Simulation summary

Within r2SCAN meta-GGA, Pd2B (P-3m1) is found to have a magnetic moment per atom of 0.00 Bohr magnetons per atom.